Formula  Symmetry  Functional  Linear thermal expansion coefficient α_c at room temperature calculated with a machine learning interatomic potential [ppm/°C]
tetragonal BeNi4B4  P-4m2  a learned potential, quasi-harmonic to first order, on a structure that the potential relaxed and DFT didn't  15.1
cubic AlLa4Se3  Pm-3m  a learned potential, quasi-harmonic to first order, on a structure that the potential relaxed and DFT didn't  9.6
Lu3Pd3Sb2As  P-62m  a learned potential, quasi-harmonic to first order, on a structure that the potential relaxed and DFT didn't  12.8
hexagonal Zr5BBi3  P6_3/mcm  a learned potential, quasi-harmonic to first order, on a structure that the potential relaxed and DFT didn't  11.9
rhombohedral FeMn2LiO6  R3  PET-OMat, quasi-harmonic to first order, on a structure that the potential relaxed and DFT didn't  14.4
BaLa12Ru4  Im-3  a learned potential, quasi-harmonic to first order, on a structure that the potential relaxed and DFT didn't  7.3
tetragonal TcLaSi3  I4mm  PET-MAD, quasi-harmonic to first order, on a structure that the potential relaxed and DFT didn't  -13.2
cubic Ga4Ni3Si3  Im-3m  a learned potential, quasi-harmonic to first order, on a structure that the potential relaxed and DFT didn't  16.2